DFT (r2SCAN) gives TaFeRuPt [Pmmm] a L* of 82, a color coordinate a* of -1, a b* value of -2 and a CIELAB chroma of 3. hybrid DFT (HSE06) gives Ba2SrB6O12 [R-3c] a calculated band gap of 6.49 eV. DFT (r2SCAN) predicts that La2Ir3AgAs4 [P-4m2] has an average QTAIM atomic volume of La of 20.9 Å³, an average QTAIM atomic volume of Ir of 21.3 Å³, an average QTAIM atomic volume of Ag of 17.5 Å³ and an average QTAIM atomic volume of As of 17.6 Å³. r2SCAN+rVV10 gives Rb4Ag3Cl10 [I4/mmm] an interband ε_2 at 0.5 eV of 25, an interband ε_2 at 0.75 eV of 17, an interband ε_2 at 1 eV of 2.7, an interband ε_2 at 1.25 eV of 2.7, an interband ε_2 at 1.5 eV of 1.2 and an interband ε_2 at 2 eV of 0.88.